DFT results

## tetragonal YAgO in P4/nmm
DFT (r2SCAN) results
Ag 4d contribution to N(E_F) in states per eV per Ag atom: 0.009
Y 4d contribution to N(E_F) in states per eV per Y atom: 0.079
O 2p contribution to N(E_F) in states per eV per O atom: 0.016

## cubic Cu7Zn in Fm-3m
DFT (r2SCAN) results
Cu 3d contribution to N(E_F) in states per eV per Cu atom: 0.10
Zn 3d contribution to N(E_F) in states per eV per Zn atom: 0.007

## tetragonal Ba2SrSn2 in P4/mbm
DFT (r2SCAN) results
Ba 5d contribution to N(E_F) in states per eV per Ba atom: 0.69
Sr 4d contribution to N(E_F) in states per eV per Sr atom: 0.55
Sn 5s contribution to N(E_F) in states per eV per Sn atom: 0.007
Sn 5p contribution to N(E_F) in states per eV per Sn atom: 0.95

## triclinic La4AgCu6S10 in P-1
DFT (r2SCAN) results
Ag 4d contribution to N(E_F) in states per eV per Ag atom: 0.46
La 5d contribution to N(E_F) in states per eV per La atom: 0.082
La 4f contribution to N(E_F) in states per eV per La atom: 0.050
Cu 3d contribution to N(E_F) in states per eV per Cu atom: 0.57
S 3p contribution to N(E_F) in states per eV per S atom: 0.45

## Ba4Rh2AgZn in P-6m2
r2SCAN+rVV10 results
Ba 5d contribution to N(E_F) in states per eV per Ba atom: 0.63
Rh 4d contribution to N(E_F) in states per eV per Rh atom: 0.51
Ag 4d contribution to N(E_F) in states per eV per Ag atom: 0.062
Zn 3d contribution to N(E_F) in states per eV per Zn atom: 0.013

## tetragonal Sr2PtZn3Ge4 in P-4m2
DFT (r2SCAN) results
Sr 4d contribution to N(E_F) in states per eV per Sr atom: 0.28
Pt 5d contribution to N(E_F) in states per eV per Pt atom: 0.38
Zn 3d contribution to N(E_F) in states per eV per Zn atom: 0.014
Ge 4s contribution to N(E_F) in states per eV per Ge atom: 0.042
Ge 4p contribution to N(E_F) in states per eV per Ge atom: 0.38

## Hf2VPt in P4/mmm
DFT (r2SCAN) results
Hf 5d contribution to N(E_F) in states per eV per Hf atom: 0.67
V 3d contribution to N(E_F) in states per eV per V atom: 0.66
Pt 5d contribution to N(E_F) in states per eV per Pt atom: 0.20

## tetragonal HfZrCu2Ge4 in P4mm
DFT (r2SCAN) results
Hf 5d contribution to N(E_F) in states per eV per Hf atom: 0.73
Zr 4d contribution to N(E_F) in states per eV per Zr atom: 0.80
Cu 3d contribution to N(E_F) in states per eV per Cu atom: 0.14
Ge 4s contribution to N(E_F) in states per eV per Ge atom: 0.020
Ge 4p contribution to N(E_F) in states per eV per Ge atom: 0.26

## tetragonal Rh2AgZn9 in P4/mmm
DFT (r2SCAN) results
Rh 4d contribution to N(E_F) in states per eV per Rh atom: 0.48
Ag 4d contribution to N(E_F) in states per eV per Ag atom: 0.029
Zn 3d contribution to N(E_F) in states per eV per Zn atom: 0.008

## Hf6CoP2 in P-62m
DFT (r2SCAN) results
Hf 5d contribution to N(E_F) in states per eV per Hf atom: 0.65
Co 3d contribution to N(E_F) in states per eV per Co atom: 0.60
P 3p contribution to N(E_F) in states per eV per P atom: 0.056

## Zr3C2S in P63/mmc
DFT (r2SCAN) results
Zr 4d contribution to N(E_F) in states per eV per Zr atom: 0.30
C 2p contribution to N(E_F) in states per eV per C atom: 0.038
S 3p contribution to N(E_F) in states per eV per S atom: 0.028

## cubic PtRh5Te8 in F-43m
DFT (r2SCAN) results
Pt 5d contribution to N(E_F) in states per eV per Pt atom: 0.37
Rh 4d contribution to N(E_F) in states per eV per Rh atom: 0.58
Te 5s contribution to N(E_F) in states per eV per Te atom: 0.025
Te 5p contribution to N(E_F) in states per eV per Te atom: 0.39

## Au8In3Ge2 in C2/m
DFT (r2SCAN) results
Au 5d contribution to N(E_F) in states per eV per Au atom: 0.080
In 5s contribution to N(E_F) in states per eV per In atom: 0.14
In 5p contribution to N(E_F) in states per eV per In atom: 0.32
Ge 4s contribution to N(E_F) in states per eV per Ge atom: 0.062
Ge 4p contribution to N(E_F) in states per eV per Ge atom: 0.39

## rhombohedral ordered CaMg0.5Zn4.5 in R-3m
DFT (r2SCAN) results
Ca 3d contribution to N(E_F) in states per eV per Ca atom: 0.57
Zn 3d contribution to N(E_F) in states per eV per Zn atom: 0.008

## NbZnAl in Amm2
DFT (r2SCAN) results
Nb 4d contribution to N(E_F) in states per eV per Nb atom: 0.49
Zn 3d contribution to N(E_F) in states per eV per Zn atom: 0.010
Al 3p contribution to N(E_F) in states per eV per Al atom: 0.087

## hexagonal Au7Al3 in P63mc
DFT (r2SCAN) results
Au 5d contribution to N(E_F) in states per eV per Au atom: 0.091
Al 3p contribution to N(E_F) in states per eV per Al atom: 0.41

## orthorhombic MoSi2 in Pnma
DFT (r2SCAN) results
Mo 4d contribution to N(E_F) in states per eV per Mo atom: 0.18
Si 3p contribution to N(E_F) in states per eV per Si atom: 0.019

## orthorhombic Zr6IrZn5 in Cmmm
DFT (r2SCAN) results
Zr 4d contribution to N(E_F) in states per eV per Zr atom: 0.70
Ir 5d contribution to N(E_F) in states per eV per Ir atom: 0.58
Zn 3d contribution to N(E_F) in states per eV per Zn atom: 0.008

## rhombohedral CrSn4Se8 in R-3m
r2SCAN+rVV10 results
Cr 3d contribution to N(E_F) in states per eV per Cr atom: 0.91
Sn 5s contribution to N(E_F) in states per eV per Sn atom: 0.18
Sn 5p contribution to N(E_F) in states per eV per Sn atom: 0.092
Se 4p contribution to N(E_F) in states per eV per Se atom: 0.19

## orthorhombic Sc2FeRu2Rh3B2 in Pbam
DFT (r2SCAN) results
Sc 3d contribution to N(E_F) in states per eV per Sc atom: 0.26
Fe 3d contribution to N(E_F) in states per eV per Fe atom: 0.23
Ru 4d contribution to N(E_F) in states per eV per Ru atom: 0.37
Rh 4d contribution to N(E_F) in states per eV per Rh atom: 0.35
B 2p contribution to N(E_F) in states per eV per B atom: 0.18

## Fe7Ge4 in Cmcm
DFT (r2SCAN) results
Fe 3d contribution to N(E_F) in states per eV per Fe atom: 0.71
Ge 4s contribution to N(E_F) in states per eV per Ge atom: 0.017
Ge 4p contribution to N(E_F) in states per eV per Ge atom: 0.15

## trigonal Sr2LaSb2 in P-3m1
r2SCAN+rVV10 results
La 5d contribution to N(E_F) in states per eV per La atom: 0.98
La 4f contribution to N(E_F) in states per eV per La atom: 0.072
Sr 4d contribution to N(E_F) in states per eV per Sr atom: 0.45
Sb 5s contribution to N(E_F) in states per eV per Sb atom: 0.005
Sb 5p contribution to N(E_F) in states per eV per Sb atom: 0.045

## FeNi3Zn2 in P4/mmm
DFT (r2SCAN) results
Fe 3d contribution to N(E_F) in states per eV per Fe atom: 1.18
Ni 3d contribution to N(E_F) in states per eV per Ni atom: 0.45
Zn 3d contribution to N(E_F) in states per eV per Zn atom: 0.011

## tetragonal Hf2Pt2Cu2InAl in P-4m2
DFT (r2SCAN) results
Hf 5d contribution to N(E_F) in states per eV per Hf atom: 0.68
Pt 5d contribution to N(E_F) in states per eV per Pt atom: 0.21
Cu 3d contribution to N(E_F) in states per eV per Cu atom: 0.14
In 5s contribution to N(E_F) in states per eV per In atom: 0.014
In 5p contribution to N(E_F) in states per eV per In atom: 0.20
Al 3p contribution to N(E_F) in states per eV per Al atom: 0.29

## tetragonal Ti3Mn2Ir in P4/mmm
DFT (r2SCAN) results
Ti 3d contribution to N(E_F) in states per eV per Ti atom: 0.24
Mn 3d contribution to N(E_F) in states per eV per Mn atom: 0.67
Ir 5d contribution to N(E_F) in states per eV per Ir atom: 0.15

## trigonal TiWP2 in P-3m1
DFT (r2SCAN) results
Ti 3d contribution to N(E_F) in states per eV per Ti atom: 0.83
W 5d contribution to N(E_F) in states per eV per W atom: 0.54
P 3p contribution to N(E_F) in states per eV per P atom: 0.095

## trigonal Ti2Co3Sn in P-3m1
DFT (r2SCAN) results
Ti 3d contribution to N(E_F) in states per eV per Ti atom: 0.45
Co 3d contribution to N(E_F) in states per eV per Co atom: 0.11
Sn 5s contribution to N(E_F) in states per eV per Sn atom: 0.005
Sn 5p contribution to N(E_F) in states per eV per Sn atom: 0.098

## tetragonal Hf2NbZn3 in P4/mmm
DFT (r2SCAN) results
Hf 5d contribution to N(E_F) in states per eV per Hf atom: 0.49
Nb 4d contribution to N(E_F) in states per eV per Nb atom: 0.55
Zn 3d contribution to N(E_F) in states per eV per Zn atom: 0.007

## hexagonal YPd3Zn2 in P6/mmm
DFT (r2SCAN) results
Y 4d contribution to N(E_F) in states per eV per Y atom: 0.79
Pd 4d contribution to N(E_F) in states per eV per Pd atom: 0.17
Zn 3d contribution to N(E_F) in states per eV per Zn atom: 0.013

## Ba2Ni in P63mc
r2SCAN+rVV10 results
Ba 5d contribution to N(E_F) in states per eV per Ba atom: 0.44
Ni 3d contribution to N(E_F) in states per eV per Ni atom: 0.075

## monoclinic Sc3SbTe2 in C2/c
r2SCAN+rVV10 results
Sc 3d contribution to N(E_F) in states per eV per Sc atom: 0.98
Sb 5s contribution to N(E_F) in states per eV per Sb atom: 0.004
Sb 5p contribution to N(E_F) in states per eV per Sb atom: 0.063
Te 5s contribution to N(E_F) in states per eV per Te atom: 0.005
Te 5p contribution to N(E_F) in states per eV per Te atom: 0.061

## orthorhombic ZrCoSn in Pnma
DFT (r2SCAN) results
Zr 4d contribution to N(E_F) in states per eV per Zr atom: 0.56
Co 3d contribution to N(E_F) in states per eV per Co atom: 0.70
Sn 5s contribution to N(E_F) in states per eV per Sn atom: 0.021
Sn 5p contribution to N(E_F) in states per eV per Sn atom: 0.19